{"formula": "Cs2Rb2Cd4SbAs3", "sg": "I4mm", "xc": "PBEsol+D3(BJ)", "remark": "doubtful: it includes the strain energy of another functional's geometry", "ΔE_mix vs. P4mm CsRbCd2Sb2 and P4mm CsRbCd2As2 [meV per atom]": 10.28}